DFT results

1. CdSnS3 (space group R32, no. 155), shear strain of +4.5% between the [0001] and [11-20] directions: PBEsol strain energy per atom 2.527 meV/atom, shear component of the stress tensor 0.812 GPa
2. GeSSe (space group P2/m, no. 10): PBE+D3(BJ) atomic volume 20.9 Å^3/atom